{"compound": "OH-terminated α-cristobalite SiO2(101) bearing 4.9 single Si–OH groups per square nanometer", "system": "Sr atom (bonded to 10 C, and to 2 O of the surface) of intact adsorbed Sr(C5Me5)2, surface concentration Γ = 0.61 nm⁻²", "method": "r²SCAN ΔSCF on r²SCAN+rVV10 geometries", "remark": "not checked against measurements; at best metastable, as a reacted form is lower", "core-level Sr 3d5/2 binding-energy shift (relative to Sr bonded to 10 C in gaseous Sr(C5Me5)2) [eV]": -0.33, "initial-state part of the Sr 3d5/2 shift (relative to Sr bonded to 10 C in gaseous Sr(C5Me5)2) [eV]": 0.16, "final-state (screening) part of the Sr 3d5/2 shift (relative to Sr bonded to 10 C in gaseous Sr(C5Me5)2) [eV]": -0.49}